{"compound": "Ba₂MnZnO₂SeS", "space_group": "P3m1", "system": "constrained to the Sr₂MnZnO₂SeS lattice", "method": "PBEsol+DMFT", "maximum long-time d-shell magnetic moment in the paramagnetic phase [Bohr magnetons]": 4.754, "maximum equal-time d-shell moment [Bohr magnetons]": 4.780}